First-principles data

quartz (SiO<sub>2</sub>) (space group P3<sub>2</sub>21, No. 154), Sb<sub>Si</sub>, charge 0, spin 1/2, about C1 symmetry, nucleus: O with 2 Si at 1.62 to 1.63 Å, 3.32 Å from the atom with the most spin | r2SCAN on HSE06 geometries | quadrupole coupling eQVzz/h of ¹⁷O -5.08 MHz | net spin on the atom (in its Voronoi cell) 0.022 electrons